Q: What does HSEsol give for zinc blende indium(III) nitride (+2% uniaxial strain along [111], other dimensions held)?
A: The theoretical lowest direct bandgap is 0.231 eV.
In the lab, unstrained InN (zincblende, F-43m) shows a band gap of 0.61 eV (direct).